Computed values

Calculations on a free-standing (100) film of 8 cation layers cut from tetragonal (P42/nmc) HfO2 (indexed on a 3.6 × 3.6 × 5.2 Å cell, with 1 × (O replaced by 2 F) on each face per 37 Å² cell) with HSE06 on r²SCAN+rVV10 geometries (remark: not checked against measurements) yield an energy of the parent bulk crystal relative to the bulk monoclinic (P21/c) phase of 154.7 meV per cation.
With r²SCAN on r²SCAN+rVV10 geometries, we obtain for a freestanding ZrO2 membrane with (011) faces and 12 cation layers, derived from the polar oIII polymorph (Pca2_1) (polar axis c, bare, faces named by its polarization as cut) (remark: not checked against measurements) an energy of the parent bulk crystal relative to the bulk monoclinic (P21/c) phase of 50.0 meV per cation.